Computed values

the reaction Sc(acac)3* → Sc(acac)2* + acac* on Al/Sc-terminated Al3Sc(111) precovered with 4.9 CH3 per nm², 2.03 nm² cell, acac: acetylacetonate by optB88-vdW//rev-vdW-DF2 (remark: the same calculation in rev-vdW-DF2 missed its lab check on clean surfaces' barriers; DFT didn't follow the whole path; it binds differently on the clean surface) => energy of the transition state less that on the clean surface, both relative to the gas 1.69 eV
the reaction N2O* → NO* + N* on Mo(110) precovered with 10.7 CO per nm², 1.12 nm² cell by rev-vdW-DF2 (remark: this method missed its lab check on clean surfaces' barriers; the barrier may be too high, as the path starts above the reactants' lowest state; the clean surface's value is doubtful) => energy of the transition state less that on the clean surface, both relative to the gas 1.68 eV
reaction Rh(acac)(cod)* → Rh(cod)* + acac* on Rh(111) precovered with 4.5 C2H5 per nm², 1.57 nm² cell, acac: acetylacetonate, cod: 1,5-cyclooctadiene by r2SCAN+rVV10//rev-vdW-DF2 (remark: the same calculation in rev-vdW-DF2 missed its lab check on clean surfaces' barriers; the barrier may be too high, as the path starts above the reactants' lowest state; the slab's lower magnetic state isn't used; it binds differently on the clean surface; the clean surface's value is doubtful) => energy of the transition state less that on the clean surface, both relative to the gas 2.87 eV
the reaction SiH3CH3* → SiH2CH3* + H* on Co/Si-terminated CoSi(100) precovered with 1.9 (Cp) per nm², 1.56 nm² cell by RPBE//rev-vdW-DF2 (remark: the clean surface's cell may differ in width) => energy of the transition state less that on the clean surface, both relative to the gas 0.03 eV
reaction Ti(N(CH3)2)4* → Ti(N(CH3)2)3* + N(CH3)2* on Si-terminated C54-TiSi2(111) precovered with 3.9 N(CH3)2 per nm², 1.82 nm² cell by rev-vdW-DF2 (remark: this method missed its lab check on clean surfaces' barriers; the search may have missed a lower arrangement of the layer; it binds differently on the clean surface) => energy of the transition state less that on the clean surface, both relative to the gas 3.32 eV
reaction Ru(CH2CHCH2)2(cod)* + H* → Ru(CH2CHCH2)(cod)* + CH3CHCH2* on Ru(0001) precovered with 10.1 H per nm², 1.59 nm² cell, cod: 1,5-cyclooctadiene by r2SCAN+rVV10//rev-vdW-DF2 (remark: the same calculation in rev-vdW-DF2 missed its lab check on clean surfaces' barriers; the search may have missed a lower arrangement of the layer; only an estimate, as no saddle converged; the clean surface's cell may differ in width) => energy of the transition state less that on the clean surface, both relative to the gas 0.39 eV
the reaction AlCl3* → AlCl2* + Cl* on Al/Ir-terminated IrAl(110) precovered with 3.9 Al per nm², 1.02 nm² cell by rev-vdW-DF2 (remark: this method missed its lab check on clean surfaces' barriers; the clean surface's value is doubtful) => energy of the transition state less that on the clean surface, both relative to the gas 0.38 eV
CH₃OH* → CH₂OH* + H* on acac-precovered Ir(211) (1.6 acac/nm²), 1.82 nm² cell, acac: acetylacetonate by rev-vdW-DF2 (remark: this method missed its lab check on clean surfaces' barriers; the layer has a lower arrangement that the search missed; the layer rearranges into a higher form than its reference, and a lower one may exist; the search may have missed a lower arrangement of the layer; the clean surface's cell may differ in width) => energy of the transition state less that on the clean surface, both relative to the gas 0.02 eV
reaction Ni(dmap)2* → Ni(dmap)* + dmap* on Ni/Si-terminated NiSi(111) precovered with 3.9 CH3 per nm², 1.54 nm² cell, dmap: 1-dimethylamino-2-propoxide by r2SCAN+rVV10//rev-vdW-DF2 (remark: the same calculation in rev-vdW-DF2 missed its lab check on clean surfaces' barriers; the barrier may be far too high, as the path may not begin at the reactant's lowest pose; the saddle has no imaginary mode on a rigid slab; the layer rearranges into a higher form than its reference, and a lower one may exist; the clean surface was searched harder than the layer; DFT didn't follow the whole path) => energy of the transition state less that on the clean surface, both relative to the gas 4.28 eV
Si₃H₈(a) → SiH₃SiHSiH₃(a) + H(a) on Si-terminated Mo₃Si(110) predosed to a coverage of 8.9 Cl atoms/nm², 1.35 nm² cell by rev-vdW-DF2 (remark: this method missed its lab check on clean surfaces' barriers; the saddle has no imaginary mode on a rigid slab; the layer rearranges into a higher form than its reference, and a lower one may exist; the barrier may be too low, as DFT didn't follow the whole path; the saddle is mainly another motion than the bond's breaking; it binds differently on the clean surface) => energy of the transition state less that on the clean surface, both relative to the gas 3.51 eV
reaction Si2Cl6* → 2 SiCl3* on Si-terminated IrSi(011) (axes b < a < c) precovered with 7.6 Si per nm², 1.57 nm² cell by optB88-vdW//rev-vdW-DF2 (remark: the same calculation in rev-vdW-DF2 missed its lab check on clean surfaces' barriers; only an estimate, as no saddle converged; the clean surface's value is doubtful; it binds differently on the clean surface) => energy of the transition state less that on the clean surface, both relative to the gas 0.11 eV
Rh(CH₂CHCH₂)(CO)₂* → Rh(CH₂CHCH₂)(CO)* + CO* on MnP-type RhSi(011) (axes b < a < c), Si termination, 12.6 Si per nm² precoverage, 1.58 nm² cell by rev-vdW-DF2 (remark: this method missed its lab check on clean surfaces' barriers; the barrier may be too high, as the path starts above the reactants' lowest state; the search may have missed a lower arrangement of the layer; the clean surface's value is doubtful) => energy of the transition state less that on the clean surface, both relative to the gas 1.33 eV